First-principles data

Calculations on La2NiP2 (I4/mmm) with HSE12 yield a lowest optical phonon at the zone centre (negative if imaginary) of 66.58 cm⁻¹.
With GGA-PBEsol, we obtain for HfPtRu4 (F-43m) a lowest optical phonon at the zone centre (negative if imaginary) of -78.44 cm⁻¹.
Calculations on CoAlGe (P4/nmm) (-1% biaxial strain in the (110) plane) with HSE yield a lowest optical phonon at the zone centre (negative if imaginary) of 145.6 cm⁻¹.
With BEEF-vdW, we obtain for Al2HfN2 (R-3m) a lowest optical phonon at the zone centre (negative if imaginary) of 177.0 cm⁻¹.